Computed values

crystal & case & functional & remark & result \\
\hline
Zr segregant at the N-terminated Rh(111)/TiN(111) coincidence interface & 1.00 nm² of interface per solute atom, surface cell ratio 16:13, relative rotation 13.9°, residual TiN strain -0.4% / -0.4% & r2SCAN & not checked against measurements; an idealized interface, with no sites tried inside the TiN; the host has moments that may be an artifact & free-surface segregation energy from a substitutional site in bulk Rh (negative if bound) (solute on the Rh fracture surface) -0.32 eV \\
Zr at the coincidence heterointerface of Rh(111) on Si-terminated 3C-SiC(111) & 0.75 nm² of interface per solute atom, surface cell ratio 4:3, relative rotation 30°, residual SiC strain 0.7% / 0.7% & r2SCAN & not checked against measurements; an idealized interface, with no sites tried inside the SiC; the conductor would break within itself first & free-surface segregation energy from a substitutional site in bulk Rh (negative if bound) (solute on the Rh fracture surface) -0.42 eV \\
Sn impurity at the Σ9 (221)[1$\bar{1}$0] symmetric tilt grain boundary in face-centered cubic Rh & one impurity atom per 0.87 nm² & r2SCAN & not checked against measurements; the host has moments that may be an artifact & free-surface segregation energy from a substitutional site in bulk Rh (negative if bound) (solute at its most stable site on either fracture surface) -1.72 eV \\